Calculated properties

When W(Ga) in gallium(III) nitride (net spin 0 μB at charge +3 and 1 μB at charge +2) is calculated with HSE06 + one-dimensional multiphonon theory (remark: other routes probably dominate; the repulsion is overstated; such values missed their lab check badly, and real capture can be far faster), the direct multiphonon capture cross-section at 300 K (hole capture at charge +2) is 1.8e-23 cm², the direct multiphonon capture cross-section at 450 K (hole capture at charge +2) is 1.6e-22 cm², the direct multiphonon capture coefficient at 300 K (hole capture at charge +2) is 1.8e-16 cm³/s and the activation energy of the capture cross-section near 300 K (hole capture at charge +2) is 0.14 eV.
We ran HISS + one-dimensional multiphonon theory with HSE06 coupling on a vacancy of Zn in InGaZnO4 (P2/m) (with its cations ordered, net spin 1 μB at charge +1 and 0 μB at charge 0) (remark: one charge is never the lowest (negative U); other routes probably dominate; such values missed their lab check badly, and real capture can be far faster) and found that its direct multiphonon capture cross-section at 300 K (electron capture at charge +1) is 1.3e-15 cm².
When Os(Hf) in monoclinic hafnium dioxide (net spin 2 μB at charge 0 and 1 μB at charge -1) is calculated with r2SCAN + one-dimensional multiphonon theory with HSE06 coupling (remark: such values missed their lab check badly, and real capture can be far faster), the direct multiphonon capture cross-section at 300 K (electron capture at charge 0) is 4.5e-18 cm².
When Ge on Si's site next to a vacancy of Si in diamond cubic Si (Fd-3m) (net spin 0 μB at charge 0 and 1 μB at charge -1, in a metastable form at charge -1) is calculated with DD-r2SCAN + one-dimensional multiphonon theory with HSE06 coupling (remark: the spin is unsure; a lower electronic state was found; from an extrapolated curve; such values missed their lab check badly, and real capture can be far faster), the direct multiphonon capture cross-section at 300 K (electron capture at charge 0) is 1.7e-16 cm².
When B(Si) in 4H-silicon carbide (P6₃mc, No. 186) (on the hexagonal site of Si, net spin 1 μB at charge 0 and 0 μB at charge -1) is calculated with HISS + one-dimensional multiphonon theory with HSE06 coupling (remark: the carrier changes its orbital on the way; from an extrapolated curve; near or past the s-wave limit, so it only shows fast capture; such values missed their lab check badly, and real capture can be far faster), the direct multiphonon capture cross-section at 300 K (hole capture at charge -1) is 9.5e-13 cm².
We ran HSE06 + one-dimensional multiphonon theory on Cu(Si) in low quartz (silicon dioxide) (net spin 3 μB at charge 0 and 2 μB at charge -1) (remark: from an extrapolated curve; near or past the s-wave limit, so it only shows fast capture; depends on where the coupling is taken; such values missed their lab check badly, and real capture can be far faster) and found that its direct multiphonon capture cross-section at 300 K (hole capture at charge -1) is 1.6e-14 cm², its direct multiphonon capture cross-section at 150 K (hole capture at charge -1) is 1.8e-14 cm², its direct multiphonon capture cross-section at 450 K (hole capture at charge -1) is 2e-14 cm², its direct multiphonon capture coefficient at 300 K (hole capture at charge -1) is 9.1e-08 cm³/s and its activation energy of the capture cross-section near 300 K (hole capture at charge -1) is 0.01 eV.
When Pd(Al) in alpha-aluminium oxide (R3̄c, No. 167) (net spin 2 μB at charge -1 and 1 μB at charge -2) is calculated with DD-r2SCAN + one-dimensional multiphonon theory with HSE06 coupling (remark: from an extrapolated curve; such values missed their lab check badly, and real capture can be far faster), the direct multiphonon capture cross-section at 300 K (electron capture at charge -1) is 2.8e-22 cm².
When Zn(Si) in beta-silicon nitride (net spin 1 μB at charge -1 and 0 μB at charge -2) is calculated with HSE06 + one-dimensional multiphonon theory (remark: from an extrapolated curve; near or past the s-wave limit, so it only shows fast capture; such values missed their lab check badly, and real capture can be far faster), the direct multiphonon capture cross-section at 300 K (hole capture at charge -2) is 1.6e-14 cm², the direct multiphonon capture cross-section at 150 K (hole capture at charge -2) is 2.6e-14 cm², the direct multiphonon capture cross-section at 450 K (hole capture at charge -2) is 1.4e-14 cm², the direct multiphonon capture coefficient at 300 K (hole capture at charge -2) is 1.8e-07 cm³/s and the activation energy of the capture cross-section near 300 K (hole capture at charge -2) is -0.01 eV.
When Pd on Zn's site in wurtzite ZnO (P63mc) (net spin 2 μB at charge +2 and 3 μB at charge +1) is calculated with r2SCAN + one-dimensional multiphonon theory with HSE06 coupling (remark: a lower electronic state was found; one vibration describes it poorly; one charge would lose its carrier to a band; other routes probably dominate; such values missed their lab check badly, and real capture can be far faster), the direct multiphonon capture cross-section at 300 K (electron capture at charge +2) is 7.9e-16 cm².
When Mn on Si's site in zinc-blende SiGe (F-43m) (an ordered alloy, net spin 4 μB at charge -1 and 5 μB at charge -2) is calculated with HSE06 + one-dimensional multiphonon theory (remark: the carrier changes its orbital on the way; other routes probably dominate; such values missed their lab check badly, and real capture can be far faster), the direct multiphonon capture cross-section at 300 K (electron capture at charge -1) is 2.7e-21 cm², the direct multiphonon capture cross-section at 150 K (electron capture at charge -1) is 1e-23 cm², the direct multiphonon capture cross-section at 450 K (electron capture at charge -1) is 4e-20 cm², the direct multiphonon capture coefficient at 300 K (electron capture at charge -1) is 5.4e-14 cm³/s and the activation energy of the capture cross-section near 300 K (electron capture at charge -1) is 0.19 eV.
When Mo(In) in bixbyite indium sesquioxide (on the In site with 6 O neighbours at a mean 2.19 Å, net spin 0 μB at charge +3 and 1 μB at charge +2) is calculated with DD-r2SCAN + one-dimensional multiphonon theory with HSE06 coupling (remark: from an extrapolated curve; other routes probably dominate; such values missed their lab check badly, and real capture can be far faster), the direct multiphonon capture cross-section at 300 K (electron capture at charge +3) is 2.6e-16 cm².